AlSb / rev-vdW-DF2 / GH 28.86 GPa / E_VRH 72.39 GPa / c11 76.12 GPa / c12 35.49 GPa / c44 36.53 GPa; vs expt.: shear modulus 33 GPa (polycrystal, 298 K), Young's modulus 79.4 GPa (zincblende, isotropic polycrystal average), C11 89.39 GPa (sphalerite, 300 K, ultrasonic wave propagation), C12 44.27 GPa (single crystal, 300 K), C44 41.55 GPa (sphalerite, 300 K, ultrasonic wave propagation)
TaVCrC (space group P-3m1), at 3 GPa / DFT-LDA / volume strain εV -1.142 %
Ca4Ni6MoO16 (space group Fmm2) / PBE+U / formation energy from the elements -1.75 eV per atom
ordered Ga0.75In0.25N (space group No. 38) / GGA-PBEsol / volume per atom 12.4 Å³/atom
CoF2 (space group P42/mnm), -0.8% biaxial strain in the (001) plane / GGA-PBEsol / strain component in the direction normal to (001) 0.748 %
Sn2GeSiO8 (space group Cmm2), -1.5% biaxial strain in the (010) plane / GGA-PBE (remark: without LO-TO splitting) / highest Γ-point phonon frequency 825 cm⁻¹
HfSnO4 (space group No. 65), under uniaxial strain of +1% in the [001] direction, other dimensions fixed / PBE0@PBE / computed minimum direct band gap 4.538 eV
In2GaSb3 (space group Imm2) / GGA-PBE / density 5.371 g cm⁻³ / ⟨dNN⟩ 2.755 angstrom / a-axis length 4.592 angstrom / unit-cell edge length b 13.78 angstrom / cell length c 6.497 angstrom / Sb-site bond length averaged over the 4 nearest neighbours 2.814 angstrom
Hf2NbO6 (space group No. 164), uniaxial [1-100] strain of -1.5% / GGA-PBEsol / volume per atom 10.4 Å³/atom
WReS4 (space group No. 11), under an applied pressure of 3 GPa / r²SCAN+D3(BJ) / volume per atom 17.3 Å³/atom
CuPt-type In0.5Ga0.5P, under an applied pressure of 4.5 GPa / PET-OMat-S+D3(BJ) (machine-learned potential) / volume per atom 21.6 Å³/atom
ordered Mo0.75W0.25S2, 2D slab, under an in-plane biaxial strain of +1.6% / HSE06@PBE / ionization potential 5.98 eV